MgZn3S2Se2 (space group P3m1) by DFT-PBE -> atomic volume 22.6 Å3/atom